Computed values

Calculations on a Zn atom (bonded to 4 O; 3.82 Å from the defect) at an O vacancy holding one H (charge -1; as H on metal; the missing O was bonded to 2 Ga and 2 Zn; nearest metals Ga at 1.3 Å, Zn at 1.8 Å, Zn at 2.1 Å, Zn at 3.2 Å and Zn at 3.4 Å) in amorphous Ga-Zn oxide (Ga:Zn = 1:1) with HSE06 on r2SCAN geometries (remark: such values missed their lab check; a learned potential made the glass; metals trap two of the electrons, and in HSE06 such forms are almost never as stable as charge +1; the sign means little, as η is near 1) yield a ⁶⁷Zn quadrupolar coupling constant C_Q of 11.2 MHz. Calculations on interstitial H near the interface of orthorhombic Hf0.5Zr0.5O2(100) on amorphous SiO2 (4.1 Å into the orthorhombic Hf0.5Zr0.5O2 from interface 1, bonded to 1 O at charge +1, bonded to 1 Hf + 1 Zr at charge -1) with TASK (remark: one site in one model; shallow levels aren't counted) yield a lowest-formation-energy charge state at the VBM of orthorhombic Hf0.5Zr0.5O2 of 1 e and a stable charge state with the Fermi level at the CBM of orthorhombic Hf0.5Zr0.5O2 of -1 e. Calculations on (CH3)3CNH2 adsorbed on Mo(110) with r2SCAN+rVV10//rev-vdW-DF2 (remark: the same calculation in rev-vdW-DF2 missed its lab check on binding energies) yield an adsorption free energy in the harmonic approximation at 200 °C and 10 Pa of -0.21 eV, an adsorption free energy in the harmonic approximation at 300 °C and 10 Pa of 0.05 eV and an adsorption free energy in the harmonic approximation at 400 °C and 10 Pa of 0.30 eV. Calculations on Ti(NH3)Cl2* on N/Ti-terminated TiN(100) with optB88-vdW//rev-vdW-DF2 (remark: the same calculation in rev-vdW-DF2 missed its lab check) yield a formation energy w.r.t. Ti(s) + HCl(g) + NH3(g) + H2(g) of -4.97 eV. Calculations on interstitial F in amorphous In-Ga oxide (In:Ga = 3:1) (at a site where it rests at charge -1 as a fluoride ion, with F bonded to In at 2.12 Å, In at 2.21 Å, Fermi level at the conduction band minimum, against ½F2) with DD-PBE0 (remark: a learned potential made the glass; not checked against measurements; one site in one model) yield a defect formation energy, q = -1 of -3.09 eV. With HSE06-D3//r2SCAN+rVV10, we obtain for AlMe3 adsorbed on β-Si3N4(0001) with 6.0 Cl and 6.0 NH per nm² (coverage 0.67 per nm², reacted: split into AlC2H6Cl (with Cl from the surface, unbound) and CH3 (on Si), 1 Al-C bond opened) (remark: not checked against measurements; counts from the monomer, though the vapour can be largely dimers; other products may be lower) a reaction energy for chemisorption from the gas, with reaction at the surface (negative = exothermic) of -1.35 eV. With RPBE on rev-vdW-DF2 geometries, we obtain for single Sn atom on freestanding pristine monolayer 1H-TaS2 (remark: the same calculation in r2SCAN+rVV10 missed its lab check) an adsorption energy at the most stable site, relative to the isolated atom (positive = bound) of 3.11 eV and a saddle-point energy for permeation relative to the free atom of 2.85 eV. Calculations on the aqueous oxidation of the In-Sb bond of InCl2(H2O)-SbH2 (a cluster model of InSb) by Br2 (3 further explicit waters, etchant at 1 mol/L, one-step oxidation) with ωB97M-V/SMD//B3LYP-D4 (remark: this method missed its lab check; in ωB97M-V/SMD it lies below a neighboring minimum, so is no barrier from that side; includes the metal's uptake of water; the metal may hold too few waters) yield a Gibbs energy at 25 °C of the activated complex (forming In···Br and Sb···Br, breaking In···Sb and Br···Br) minus that of the isolated reactants of 42.9 kJ/mol. With DD-r2SCAN, we obtain for interstitial Au in alpha-Al2O3 [R-3c] (net spin 1 μB at charge +2 and 0 μB at charge +1) (remark: the same atoms are lower as another defect; it has rearranged away from the named sites; such barriers missed their lab check, and real ones can be far lower) a Marcus barrier for hole capture in charge state +1 of 0.83 eV. Calculations on B in place of one Si atom 4.5 Å below the Si-terminated CoSi2(111) surface with RPBE on rescaled rev-vdW-DF2 geometries (remark: the same calculation in rev-vdW-DF2 missed its lab check on pure metals; the thin clean slab is slightly more stable with its upper planes slid; a whole plane shifted sideways, so it may depend on the slab's size) yield a formation energy of substitutional B at the Si site relative to BH3(g) − 3/2 H2(g) and Si(s) of 0.57 eV. With LAK on r2SCAN geometries, we obtain for an In atom (bonded to 6 O; 3.24 Å from the defect) at interstitial H (charge -1; as a hydroxyl; nearest metals In at 2.6 Å, Ga at 2.7 Å, In at 2.7 Å, In at 2.7 Å and In at 2.8 Å) in amorphous In-Ga-Zn oxide (In:Ga:Zn = 10:1:1) (remark: such values missed their lab check, which had only other elements; a learned potential made the glass; it may ionize in a larger cell; metals trap two of the electrons, and in HSE06 such forms are almost never as stable as charge +1) a ¹¹⁵In C_Q of 231 MHz. With harmonic transition-state theory on r2SCAN+rVV10//rev-vdW-DF2, we obtain for the reaction cyclo[CH(SiI2)CHCHCHCH]* → (Cp)* + SiI2* on Co/Si-terminated CoSi(100) (remark: the same calculation in rev-vdW-DF2 missed its lab check on barriers; a bond is so stretched that an adsorbate may be little more than its pieces; the barrier may be far too high, as the path may not begin at the reactant's lowest pose; the slab's lower magnetic state isn't used) a log10 k_fwd (s⁻¹) at 200 °C of 0.6, a log10 k_fwd (s⁻¹) at 300 °C of 2.9 and a log10 k_fwd (s⁻¹) at 400 °C of 4.5. With r2SCAN on r2SCAN+rVV10 geometries, we obtain for an N atom (bonded to 2 C and Hf, and to Hf of the surface) of intact adsorbed HfCp(NMe2)3 on am-HfO2 with a surface OH concentration of 6.7 per nm² (coverage 0.84 per nm²) (remark: one small patch, and a learned potential made the glass; at best metastable, as a reacted form is lower; a bond of the surface opens) an initial-state Bader charge of N (no core hole) of -1.26 e, a final-state partial charge on N from Bader analysis, including the charge of the core hole of -1.19 e and a change in adsorbate Bader electron population from the ground state to the core-hole state (overestimates electron transfer) of 0.16. With r2SCAN+rVV10, we obtain for one Ne atom on free-standing monolayer 1H-WS2 with two S vacancies, one in each face and as close as they can be (at the transition state for passing through) (remark: bonds of the sheet break open; new bonds form within the sheet) a sheet deformation energy of 5.18 eV and a total spin magnetic moment of 0.00 Bohr magnetons. Calculations on the etch step *NH2 + *NH → *N + NH3(g) (NH3 forming from NH2 and a neighbouring NH; once the site has reacted with 3 HCl) on unpassivated GaN(10-10) surface (0.99 nm² cell) with r2SCAN+rVV10 yield a N-H distance at the transition state (a bond that the reaction forms) of 1.32 Å, a scissile N–H bond length in the transition structure of 1.43 Å, a N-Ga distance at the transition state (a bond that the reaction breaks, shorter of two) of 2.00 Å, a N-Ga distance at the transition state (a bond that the reaction breaks, longer of two) of 2.72 Å and a lower bound on the wavenumber of the unstable (imaginary) mode at the TS of 1573 cm-1. With LAK on r2SCAN geometries, we obtain for a Zn atom (bonded to 4 O at 1.94 to 2.08 Å) in amorphous indium gallium zinc oxide with an atomic ratio of In:Ga:Zn = 1:1:2 (defect-free, quenched sample 2) (remark: such values missed their lab check; a learned potential made the glass) a ⁶⁷Zn quadrupolar coupling constant C_Q of 24.5 MHz. Calculations on the wet-etch step in which HF and H3O⁺ in water jointly break the Ge-O bond of the GeO2 cluster model GeF3-OGe(OH)3 (3 further explicit waters, etchant at 1 mol/L, its parts already together, associative path) with ωB97M-V/SMD//B3LYP-D4 (remark: this method missed its lab check) yield an electronic energy ΔE of the prereaction complex referenced to the free reactants of -43.6 kJ/mol, a relative electronic energy of TS1 (Ge–O bond forming, separated reactants = 0) of -42.8 kJ/mol, an electronic energy of formation of the first intermediate (adduct) from the isolated reactants of -86.6 kJ/mol, an electronic energy of the second transition state relative to the separated reactants (Ge-F forms and H transfer) of -64.4 kJ/mol, an electronic energy ΔE of intermediate 2 (adduct) referenced to the free reactants of -123.8 kJ/mol and a third-step (H transfer) transition-state electronic energy relative to the reactants at infinite separation of -123.6 kJ/mol. Calculations on a C atom (in C2H5; bonded to 3 H and C; one of 2 alike) of reacted GaEt3 (split into C2H5Ga (on Ir and O), C2H5 (on O) and C2H5 (on Ir)) on p(2×2)-O/Ir(111) (0.25 ML, fcc hollow) (coverage 0.98 per nm²) with r2SCAN+rVV10 (remark: other products may be lower) yield a shortest C–H bond length of 1.09 Å, a distance from C to its farthest bonded H neighbor of 1.10 Å, a bond length d(C-C) of 1.51 Å and a height along the surface normal, measured from the adsorbate-free slab's topmost heavy atom of 1.9 Å. With PBEsol, we obtain for wurtzite ZnO with Mg on 25% of the cation sites, with the dopants confined to every second basal plane (stress-free, Zn36Mg12O48 cell) (remark: not checked against measurements) a cell length a of 3.243 Å and a c-axis length of 5.180 Å. With rev-vdW-DF2, we obtain for Ti(CH3CH(CH3)O)3(CH3C(CH3)O) adsorbed on Si/Ti-terminated C54-TiSi2(131) (axes a < b < c) (remark: this method missed its lab check) a formation energy w.r.t. Ti(s) + CH4(g) + H2O(g) + H2(g) of 0.94 eV. Calculations on Re3As7 (rhenium arsenide) [Im-3m] (r2SCAN structure) with PBEsol + Boltzmann transport with a constant mean free path (remark: not checked against measurements) yield a transverse Lorentz-force magnetoresistance Δρ/ρ (mean over three axes, B × MFP = 100 T nm) of 4.1 %, a transverse Lorentz-force magnetoresistance Δρ/ρ (mean over three axes, B × MFP = 1000 T nm) of 93 %, a three-axis-averaged longitudinal orbital magnetoresistance at Bλ = 100 T·nm of 1.8 % and a three-axis-averaged longitudinal orbital magnetoresistance at Bλ = 1000 T·nm of 27 %. Calculations on a parallel-plate capacitor of wurtzite-type Al0.75Sc0.25N(0001) with both Cr(111) plates grounded (8 cation planes thick, ordered alloy with zigzag chains of the rarer cation, bcc Cr strained to fit the film, abrupt single-domain model, planes counted from the interface that the polarization points away from) with r2SCAN+rVV10 (remark: not checked against measurements; the electrode is strained by up to 7.1%; an electrode reconstructed) yield a layer-projected DOS at the Fermi energy, cation layer 1 of 0.022 per eV per cation, a layer-projected DOS at the Fermi energy, cation layer 2 of 0.0013 per eV per cation, a layer-projected DOS at the Fermi energy, cation layer 3 of 0.00015 per eV per cation, a layer-projected DOS at the Fermi energy, cation layer 4 of 2.9e-05 per eV per cation, a layer-projected DOS at the Fermi energy, cation layer 5 of 9e-05 per eV per cation and a layer-projected DOS at the Fermi energy, cation layer 6 of 0.00075 per eV per cation. With r2SCAN-D4//ωB97X-D3(BJ), we obtain for the gas-phase dissociative ionization e⁻ + Si(SiCl3)Cl → Si(SiCl3)⁺ (rearranged) + Cl + 2 e⁻ (remark: not checked against measurements) a thermochemical threshold at 0 K of 11.60 eV. Calculations on the surface reaction Mo(NH)Cl4(ads) + H(ads) → Mo(NH)Cl3(ads) + HCl(ads) on Mo/N-terminated β-Mo2N(001) with harmonic transition-state theory on r2SCAN+rVV10//rev-vdW-DF2 (remark: the same calculation in rev-vdW-DF2 missed its lab check on barriers; close to its periodic image, so may depend on the cell's size; only an estimate, as no saddle converged) yield a log10 of the forward rate constant in site⁻¹ s⁻¹ at 200 °C and unit coverages of -19.4, a log10 of the forward rate constant in site⁻¹ s⁻¹ at 300 °C and unit coverages of -13.3 and a log10 of the forward rate constant in site⁻¹ s⁻¹ at 400 °C and unit coverages of -9.0.